DFT results

Task: estimate the rev-vdW-DF2//r2SCAN+rVV10 result for the reaction MoF6 → MoF5* + F* at a full inhibitor layer of pyridine (bound by pyridine → C5H4N* + ½ H2; 4.5 per nm²) on clean (100)-oriented TiN surface (1.78 nm² supercell) (remark: not checked against measurements; from a constrained structure, not a true saddle; the top may be a constrained point on the way into the layer).
Answer: ΔETS (vs. separated reactants) -0.74 eV and ETS(inhibited) − ETS(uninhibited), each at its best site 2.88 eV

Q: What does r2SCAN on r2SCAN+rVV10 geometries give for Br-doped 2H-MoSe2 (P63/mmc) with 1.56% of Se sites substituted (5.0×10²⁰ cm⁻³) (ordered uncharged dopants in a bulk layered crystal, r2SCAN+rVV10-optimized lattice of the undoped material, spin-orbit effects ignored) (remark: not checked against measurements; one dopant per cell can't show mixed charge states)?
A: The number of conduction electrons per impurity atom is 1.